Formula, Space group, System, Functional, Remark, Result
MoSi2N4 (0001), P6_3/mmc, -, r2SCAN, -, ionization energy 5.37 eV
strontium indium sulfide (SrIn2S4), Cccm, -, r2SCAN+rVV10, -, shear modulus 22 GPa; Young's modulus 56 GPa
phosphorus trioxide (P2O3), P2_1, (001) slab, r2SCAN+rVV10, -, ionization energy 5.95 eV
La2NiSnO6, P21/c, -, r2SCAN+U, -, bulk modulus 158 GPa
Sm4RhSn4, Pnma, neutral tin vacancy (VSn), r2SCAN, 4f moments left out, change of the net moment by a vacancy 0.00 μB
Ca7YCu6O12Cl4, Amm2, -, r2SCAN+rVV10, -, bulk modulus 97 GPa
murdochite-type Mg6MnO8, -, -, r2SCAN+U, -, shear modulus 114 GPa; Young's modulus 274 GPa
GaCr3Te8, R-3m, -, r2SCAN+rVV10, -, magnetic moment 0.00 μB per atom
CaH3IO6, R3, -, r2SCAN+rVV10, -, shear modulus 20 GPa; Young's modulus 53 GPa
Sc2MnRh (110), Fm-3m, -, r2SCAN, -, work function 3.80 eV
Sc2Co3Al9 (100), C2/c, spin polarization neglected, r2SCAN, -, surface energy 1.96 J/m²
Re3TcGa2Al2Si4, P4mm, (110) surface, r2SCAN, -, surface energy 2.22 J/m²
Ba3(O2)4, Pmmm, -, r2SCAN, -, magnetic moment 0.00 μB per atom
Ba3B2Te6, R-3c, -, HSE06, -, computed band gap 2.43 eV
HfTi2Mo3C6 (10-11), R3m, -, r2SCAN, -, surface energy 3.08 J/m²
NdRuGe, P4/nmm, -, r2SCAN, -, formation energy -0.72 eV per atom